Crystal	Theory	Remark	Electron barrier height [eV]	Hole barrier height [eV]
VSb2 on 3C-SiC(110)	r²SCAN with HSE06 band edges	this method failed its lab check	0.29	1.94